| formula | case | theory | remark | result |
|---|---|---|---|---|
| the reaction CCHCHO* + O* → CCHCO* + OH* on Co(0001) | - | harmonic transition-state theory on r2SCAN+rVV10//rev-vdW-DF2 | the same calculation in rev-vdW-DF2 missed its lab check on barriers | log10 of the forward rate constant in s⁻¹ at 200 °C, per site at unit coverages 1.4; log10 of the forward rate constant in s⁻¹ at 300 °C, per site at unit coverages 3.4; log10 of the forward rate constant in s⁻¹ at 400 °C, per site at unit coverages 4.8; log10 of the reverse rate constant in s⁻¹ at 300 °C, per site at unit coverages 4.9 |
| decomposition of surface-bound OBO to surface-bound BO and oxygen adatom on Rh(111) | - | harmonic transition-state theory on rev-vdW-DF2 | this method missed its lab check on barriers | log10 k<sub>fwd</sub> (s⁻¹) at 200 °C -1.7; log10 k<sub>fwd</sub> (s⁻¹) at 300 °C 0.8; log10 k<sub>fwd</sub> (s⁻¹) at 400 °C 2.5; log10 of the reverse rate constant in s⁻¹ at 300 °C, per site at unit coverages 4.5 |
| the reaction Si3H8* → SiH3SiHSiH3* + H* on Si-terminated NbSi2(10-12) | - | harmonic transition-state theory on optB88-vdW//rev-vdW-DF2 | the same calculation in rev-vdW-DF2 missed its lab check on barriers; it probably has a faster way to split | log10 k<sub>fwd</sub> (s⁻¹) at 200 °C 10.9; log10 k<sub>fwd</sub> (s⁻¹) at 300 °C 11.3; log10 k<sub>fwd</sub> (s⁻¹) at 400 °C 11.6; log10 of the reverse rate constant in s⁻¹ at 300 °C, per site at unit coverages 3.9; log10 of the probability of reaction per surface impingement from the gas at 300 °C 0.0 |
| reaction Mo((CH3)3CN)2(N(CH3)2)2* → Mo((CH3)3CN)(N(CH3)2)2* + (CH3)3CN* on Si-terminated tetragonal MoSi2(112) precovered with 15.7 Si per nm² | surface cell area 1.65 nm² | harmonic transition-state theory on rev-vdW-DF2 | this method missed its lab check on clean surfaces' barriers; the surface itself rearranges; the layer rearranges into a lower form than its reference; the search may have missed a lower arrangement of the layer; the layer is metastable; only an estimate, as no saddle converged; may be too fast, as any rise to the separated fragments isn't counted | log10 k<sub>fwd</sub> (s⁻¹) at 200 °C -1.6; log10 k<sub>fwd</sub> (s⁻¹) at 300 °C 0.8; log10 k<sub>fwd</sub> (s⁻¹) at 400 °C 2.4; log10 of the probability of reaction per surface impingement from the gas at 300 °C 0.0 |
| the reaction Mo(CH2CHCHCH2)3* → Mo(CH2CHCHCH2)2(CH2CHCHCH)* + H* on Mo(110) | - | harmonic transition-state theory on RPBE//rev-vdW-DF2 | the barrier may be far too high, as the path may not begin at the reactant's lowest pose | log10 k<sub>fwd</sub> (s⁻¹) at 200 °C -22.3; log10 k<sub>fwd</sub> (s⁻¹) at 300 °C -16.1; log10 k<sub>fwd</sub> (s⁻¹) at 400 °C -11.8; log10 of the reverse rate constant in s⁻¹ at 300 °C, per site at unit coverages -26.0; log10 of the probability of reaction per surface impingement from the gas at 300 °C -5.7 |
| the reaction HCOOH* → HCO* + OH* on Ru(0001) precovered with 1.9 (Cp) per nm² | 1.59 nm² cell | harmonic transition-state theory on RPBE//rev-vdW-DF2 | may be too fast, as any rise to the separated fragments isn't counted; a reactant or product has no intact minimum | log10 k<sub>fwd</sub> (s⁻¹) at 200 °C 7.8; log10 k<sub>fwd</sub> (s⁻¹) at 300 °C 8.5; log10 k<sub>fwd</sub> (s⁻¹) at 400 °C 9.1 |
| the reaction Ir(acac)(CO)2* → Ir(acac)(CO)* + CO* on Ir(211) | acac: acetylacetonate | harmonic transition-state theory on optB88-vdW//rev-vdW-DF2 | the same calculation in rev-vdW-DF2 missed its lab check on barriers | log10 k<sub>fwd</sub> (s⁻¹) at 200 °C 12.7; log10 k<sub>fwd</sub> (s⁻¹) at 300 °C 12.7; log10 k<sub>fwd</sub> (s⁻¹) at 400 °C 12.7; log10 of the reverse rate constant in s⁻¹ at 300 °C, per site at unit coverages 8.0; log10 of the probability of reaction per surface impingement from the gas at 300 °C 0.0 |
| decomposition of surface-bound AlHCl to surface-bound AlCl and hydrogen adatom on Cu(111) | - | harmonic transition-state theory on optB88-vdW//rev-vdW-DF2 | the same calculation in rev-vdW-DF2 missed its lab check on barriers | log10 k<sub>fwd</sub> (s⁻¹) at 200 °C 12.6; log10 k<sub>fwd</sub> (s⁻¹) at 300 °C 12.7; log10 k<sub>fwd</sub> (s⁻¹) at 400 °C 12.7; log10 of the reverse rate constant in s⁻¹ at 300 °C, per site at unit coverages 10.8 |